Calculated properties

crystal; symmetry; system; method; remark; result
thermal ALD of CoSi2 on Co/Si-terminated CoSi2(110) from Co(EtCp)2, then SiH2Cl2; -; doses: 10 Pa for 2 s then 100 Pa for 10 s, with 5 s purges; a mean-field microkinetic model on rev-vdW-DF2 (worse than guessing on published processes); "this model missed its lab check; growth from the precursor alone may be false; the model has no sink for the precursor's carbon, so any that stays limits growth; some by-products' volatility is assumed; saturation is unsure, as dense layers rebuild the surface; no growth of CoSi2, with solid C favoured; that may be false, as this functional puts deposition too far uphill; not yet steady"; "net Co GPC at 200 °C 0.00 atoms/nm²; net Si GPC at 200 °C 0.00 atoms/nm²; net Co GPC at 300 °C 0.0053 atoms/nm²; net Si GPC at 300 °C 0.011 atoms/nm²; net Co GPC at 400 °C 0.010 atoms/nm²; net Si GPC at 400 °C 0.020 atoms/nm²"
A-La2O3; -; hydrogen interstitial paired with an oxygen-site vacancy, charge -3, spin 1, on the O site with 4 La at a mean 2.39 Å, about C3v symmetry, nucleus: La with 7 O at 2.36 to 2.87 Å and 1 H at 2.38 Å, 3.76 Å from the atom with the most spin; r²SCAN on HSE06 geometries; not fully relaxed; Voronoi spin population of the atom 0.000 electrons
InP; -; indium-site antimony, ground-state configuration in each charge state; DFT-HSE06; -; "(+/0) defect level above the top of the valence band 1.16 eV; shift per unit pressure of the (+1/0) defect level measured from the valence band edge, E_T − E_V 24 meV/GPa; pressure coefficient of E_C − ε(+1/0) 65 meV/GPa"
the fourth transition state in the aqueous cleavage of the Si-N bond of SiF3-NHSi(CH3)3 (a cluster model of SiCN) by HF; -; "3 further explicit waters, etchant at 1 mol/L, associative path; at this point: Si-N breaks and H transfer"; ωB97M-V/SMD//B3LYP-D4; -; "Wiberg bond index of the Si–N bond to the leaving group 0.04; q_IAO(central Si) 2.05 e; leaving-nitrogen IAO charge -1.01 e"
Rh(100) + 7.0 Cl/nm² (adsorbed on the bare surface); -; periodic surface cell, 1.15 nm² in area; r²SCAN+rVV10; "its electronic state is in doubt; r2SCAN+rVV10's magnetism here may be an artefact; this method missed its lab check on level shifts"; "Φ 4.82 eV; change in surface work function compared with the surface before modification -0.38 eV"
vacancy on a Mo site near the interface of amorphous HfO2 on monolayer MoS2; -; 3.1 Å into the monolayer MoS2 from interface 2, at a site bonded to 6 S, Fermi level at the VBM of monolayer MoS2, against bcc Mo; r²SCAN+rVV10; "one site in one model; the carrier is trapped on other atoms nearby; not converged with the cell's size; not checked against measurements"; "formation energy of the +1 charge state 6.70 eV; formation energy of the -2 charge state 9.40 eV; formation energy of the -3 charge state 11.04 eV"
the aqueous conversion of [Co(C2H3O2)3(H2O)3]⁻ (octahedral, quartet, ligand bound by 3 carboxyl O) to [Co(C2H3O2)3(H2O)2]⁻ (octahedral, quartet, ligand bound by 4 carboxyl O); -; "balanced by liquid water; ligand, in any protonation state: acetate"; ωB97M-V/SMD//B3LYP-D4 with no outer waters; not checked against measurements; standard free energy change ΔG° at 25 °C -1.7 kJ mol⁻¹
hydroxylated (111)-oriented MgO slab with 13.1 bridged OH groups per nm²; -; "Cl atom (bonded to Zr; accepting an H bond from O; one of 4 alike) of intact adsorbed ZrCl4, adsorbate coverage of 1.09 per nm²"; HSE06 ΔSCF on r²SCAN+rVV10 geometries; its lab check passed, but had no case like this; Cl 2p3/2 binding energy (referenced to the vacuum level of the adsorbate-free surface, calibrated to one measured line) 200.60 eV
4H-SiC; P63mc; carbon-site chlorine, 4H polytype, C(h) site, neutral charge state, 1 unpaired electron; DFT-HSE06; from a small supercell, whose images affect the defect strongly; "Cl self-force constant along the softest principal axis 7.5 eV/Å²; middle eigenvalue of the on-site force-constant matrix of Cl 11.4 eV/Å²; Cl self-force constant along the stiffest principal axis 12.6 eV/Å²"
perovskite-type SrZrO3 co-doped on the Zr sublattice with 1 Al and 1 Nb per 8 formula units; -; lowest-energy arrangement found, stress-free, space group P-1, pseudocubic axes with a ≤ b ≤ c, single domain at 0 K, clamped strain; DFT-PBEsol; not checked against measurements; "secant permittivity along b between ±1 MV/cm 57.0; electric-field-induced polarisation in the b direction under 1 MV/cm 4.96 μC cm⁻²; ESD at 1 MV/cm along b 2.47 J/cm³"
amorphous ternary oxide containing indium and zinc in a mole ratio of 1 to 2; -; "O atom (bonded to 2 In and 2 Zn; 2.94 Å from the defect) at an O vacancy (charge +2; the missing O was bonded to 2 In and 2 Zn; nearest metals Zn at 2.2 Å, In at 2.5 Å, Zn at 2.6 Å, In at 2.6 Å and Zn at 3.3 Å)"; DFT-r2SCAN; "not checked against measurements; a learned potential made the glass; without the cell's charged background, about 0.2 eV higher per unit of positive charge; with the core hole its sign may differ"; "ΔE_B(O 1s, initial state) with respect to the pristine-film O average 0.30 eV; O 1s binding energy shift without final-state effects, relative to the same atom in the absence of the defect 0.44 eV"
gas-phase DEA channel SnCl3(NSi2H6) + e⁻ → SnCl3 + NSi2H6⁻; -; -; CCSD(T)//ωB97X-D3(BJ); not checked against measurements; thermodynamic threshold (T = 0 K) 0.46 eV
individual tantalum atom adsorbed on the (0001) surface of titanium under an equibiaxial compressive strain of 3%; -; -; RPBE; "not checked against measurements; the clean slab's structure differs between functionals"; hopping diffusion barrier E_hop along the lowest-barrier direction 0.055 eV
vacancy-compensated Lu-doped Pca2₁ HfO2, Lu on 6.25% of cation sites and vacancies on 1.56% of O sites; -; (111) film, +2% biaxial strain, Hf30Lu2O63 SQS cell, homogeneous polarization switching via the tetragonal phase; r²SCAN+rVV10; not checked against measurements; "polarisation switching barrier 51.6 meV per formula unit; relative energy of the reversed state (initial state = 0, dopants not redistributed) 9.5 meV per formula unit; spontaneous polarization P_s (half the switched charge along c) 44.5 μC cm⁻²; spontaneous polarization along the film normal 25.3 μC cm⁻²"
ZrHfO4; Pc; zirconium-site yttrium paired with oxygen-site nitrogen, polar orthorhombic phase, Hf and Zr in alternate (001) planes, charge +1, spin 1/2, on the O site with 2 Hf and 1 Zr at a mean 2.11 Å, about C1 symmetry, nucleus: N with 1 O at 1.36 Å, 2 Hf at 2.16 to 2.23 Å and 1 Y at 2.62 Å, part of the defect and with the most spin; DFT-HSE06; -; l = 1 component of the spin population in the atom's PAW sphere 0.444 electrons
XeF2 adsorbate on a substrate-free WS2 monolayer; -; associative (non-dissociative) adsorption at 0.72 nm⁻²; r²SCAN+rVV10; -; "slab deformation energy 0.00 eV; adsorbate preparation energy 0.00 eV; interaction energy of the deformed adsorbate and surface -0.27 eV; adsorption energy contribution from nonlocal vdW correlation -0.19 eV; change in zero-point energy upon adsorption 0.01 eV; highest harmonic wavenumber of the adsorbate 537 cm-1"
gaseous Si(SiH3)F3; -; name: trifluoro(silyl)silane; G0W0@ωB97X-D3(BJ)//ωB97X-D3(BJ); -; "binding energy of the occupied level numbered 1 from the HOMO, degenerate sets counted once 12.0 eV; binding energy of the occupied level numbered 2 from the HOMO, degenerate sets counted once 13.5 eV; binding energy of the occupied level numbered 3 from the HOMO, degenerate sets counted once 15.6 eV; binding energy of the occupied level numbered 4 from the HOMO, degenerate sets counted once 16.0 eV; binding energy of the occupied level numbered 5 from the HOMO, degenerate sets counted once 16.7 eV; binding energy of the occupied level numbered 6 from the HOMO, degenerate sets counted once 17.2 eV"
Mo; Im-3m; substitutional-interstitial Mn-C pair (Mn on the Mo site), 108-site cell, d_pair = 1.85 Å, 4 host neighbors in common, CN(C–Mo) = 5; RPBE on rescaled r²SCAN geometries; "not checked against measurements; the functionals find different magnetic states; the interaction reaches far, so further shells and periodic images may matter"; pair binding energy (positive when binding is favorable) 0.790 eV
hydroxylated monoclinic HfO2(001), with 7.6 bridging OH per nm²; -; "Cl atom (in AlCl2; bonded to Al) of reacted AlCl3 (split into AlCl2 (on Hf and O) and Cl (on Hf)), coverage 0.95 per nm²"; HSE06 ΔSCF on r²SCAN+rVV10 geometries; "its lab check passed, but had no case like this; other products may be lower"; Cl 2p3/2 binding energy (referenced to the vacuum level of the adsorbate-free surface, calibrated to one measured line) 203.52 eV
ZnMgO2; Pmc21; magnesium-site tungsten, atomically ordered alloy; DFT-r2SCAN; this charge state isn't settled; "minimum W–O interatomic distance in charge state 0 1.84 Å; off-center displacement of W (charge state 0) 0.39 Å"
H interstitial near the Ge(001) interface with HfO2; -; 0.2 Å into the Ge from interface 1, the upper (001) face of Ge against HfO2, bonded to 1 O at charge +1, bonded to 1 O at charge -1, Fermi level at the VBM of Ge, against H2 molecules; HISS; "one site in one model; its rebonding leaves an atom further out short of a bond; not checked against measurements"; formation energy of the 0 charge state 1.14 eV
GaP; P63mc; cleavage along the (10-10) plane, WZ, layer spacing at cut 2.22 Å, both faces Ga–P terminated; HSE06 on r²SCAN geometries; not checked against measurements; relaxed cleavage energy (sum over both faces, 1×1 cell) 1.481 J/m^2
In-Ga-Zn oxide (amorphous, 2:1:3 metal atomic ratio); -; "In atom (bonded to 6 O; 3.58 Å from the defect) at an O vacancy (charge 0; the missing O was bonded to 3 In and 1 Zn; nearest metals In at 1.7 Å, Zn at 1.9 Å, In at 2.5 Å, In at 2.6 Å and In at 3.2 Å)"; LAK on r²SCAN geometries; "such values missed their lab check, which had only other elements; a learned potential made the glass; includes a lasting rearrangement of the glass"; ¹¹⁵In NQCC (C_Q) -147 MHz
rutile (TiO2); -; titanium-site osmium, N↑ − N↓ equivalent to 2 μB at q = 0 and 1 μB at q = -1; HISS; "depends on the cell's size; from an extrapolated curve; such barriers missed their lab check, and real ones can be far lower"; classical electron capture barrier at charge 0 from the configuration coordinate diagram 0.00 eV
Nb; Im-3m; H-O pair (interstitial H and interstitial O), 108-site supercell; DFT-r2SCAN; not checked against measurements; binding energy of the lowest-energy configuration found (positive = attractive) 0.059 eV
low quartz (SiO2); -; native oxygen interstitial paired with oxygen-site sulfur, ground-state configuration in each charge state; DFT-HSE06; "the supercell may bias an open shell's anisotropy; not checked against measurements"; "P_min (q = +1, E_F at VBM), lowest principal value of the elastic dipole tensor P_ij (P > 0 for expansion) 2.2 eV; intermediate principal component of the defect elastic dipole in charge state +1, Fermi energy at the valence-band maximum, positive for a defect that expands the host 6.3 eV; largest principal value of the elastic dipole tensor in charge state +1 with the Fermi level at the VBM (positive for lattice expansion) 12.9 eV"
Al2O3 (monolayer, structure type α-In2Se3); -; uniform P reversal, clamped lattice; HSE06 on r²SCAN+rVV10 geometries; "not checked against measurements; not at this method's own saddle"; ferroelectric switching energy barrier 91.26 meV per 5-atom cell
AlN; -; aluminum-site germanium paired with aluminum-site beryllium, ground-state configuration in each charge state; DFT-r2SCAN; "the pair may not be bound; not checked against measurements"; "P_min (q = -2, E_F at VBM), lowest principal value of the elastic dipole tensor P_ij (P > 0 for expansion) 2.7 eV; intermediate principal component of the defect elastic dipole in charge state -2, Fermi energy at the valence-band maximum, positive for a defect that expands the host 9.9 eV; largest principal value of the elastic dipole tensor in charge state -2 with the Fermi level at the VBM (positive for lattice expansion) 10.0 eV"
amorphous In-Ga-Zn oxide (In:Ga:Zn = 1:4:1); -; "O atom (bonded to 3 Ga; 2.69 Å from the defect) at interstitial H (charge +1; as a hydroxyl; nearest metals Ga at 2.4 Å, In at 2.7 Å, Ga at 3.0 Å, Zn at 3.1 Å and Ga at 3.4 Å)"; DFT-r2SCAN; "such values missed their lab check; a learned potential made the glass; the sign means little, as η is near 1"; "C_Q (e²qQ/h) of ¹⁷O 5.89 MHz; quadrupole asymmetry parameter η 0.93"
ZrSiO4; I41/amd; La on Zr's site next to interstitial H, charge +1, spin 1/2, about C1 symmetry, nucleus: Zr with 8 O at 2.06 to 2.30 Å, 2.22 Å from the atom with the most spin; DFT-HSE06; "this charge is never the stable one; the isotropic part lacks core polarization"; b(⁹¹Zr) (axial hf coupling, A∥ = a + 2b) 0.55 MHz
SiH3SiHSiH3 adsorbed on Si-terminated tetragonal MoSi2(112) precovered with 6.5 Br per nm²; -; 1.24 nm² cell; r²SCAN+rVV10//rev-vdW-DF2; "the same calculation in rev-vdW-DF2 missed its lab check on clean surfaces; the surface itself rearranges; the layer rearranges into a higher form than its reference, and a lower one may exist; the layer has a lower arrangement that the search missed"; "energy of formation from SiH4(g) and H2(g) -0.15 eV; ΔΔE_ads vs. clean surface (positive = weaker binding) 0.94 eV"
the reaction Si(CH3)2(CHCH2)* → Si(CH3)2* + CH2CH* on Al/Cu-terminated η2-CuAl(001) (axes b < c < a); -; -; harmonic transition-state theory on r²SCAN+rVV10//rev-vdW-DF2; the same calculation in rev-vdW-DF2 missed its lab check on barriers; "decadic logarithm of the forward rate coefficient in s⁻¹ at 200 °C -2.4; decadic logarithm of the forward rate coefficient in s⁻¹ at 300 °C 0.7; decadic logarithm of the forward rate coefficient in s⁻¹ at 400 °C 2.8; log10(k_rev/s⁻¹) at 300 °C, per site at unit coverages 9.2"